First-principles data

| Compound | Case | Functional | Remark | Result |
|---|---|---|---|---|
| Cl-covered Rh(111) at a coverage of 5.4 Cl atoms/nm², starting from the clean surface | reaction 1/2 Cl2(g) → Cl(surface), surface area of 0.75 nm² per cell | r2SCAN+rVV10 | this method missed its lab check; r2SCAN+rVV10's magnetism here may be an artefact | mean reaction energy (from zero up to this coverage) -2.39 eV; mean reaction energy (from 4.0 per nm² up to this coverage) -2.26 eV |
| initially bare Si(111), with adatoms and rest atoms (2×2), after adsorbing 7.8 Br per nm² | reaction 1/2 Br2(g) → Br(surface), 1.53 nm² cell | r2SCAN+rVV10 | this method missed its lab check on metals; a rebuilt layer, which a real surface needn't reach | mean reaction energy (from zero up to this coverage) -2.34 eV; mean reaction energy (from 5.2 per nm² up to this coverage) -2.26 eV |
| Ge(111):Cl (one Cl atop each top-layer Ge atom) at an added Cl coverage of 9.6 per nm² | reaction Cl(g) → Cl(surface), surface area of 1.25 nm² per cell | RPBE//r2SCAN+rVV10 | r2SCAN+rVV10 missed its lab check on metals; a rebuilt layer, which a real surface needn't reach | mean reaction energy (from zero up to this coverage) -2.24 eV |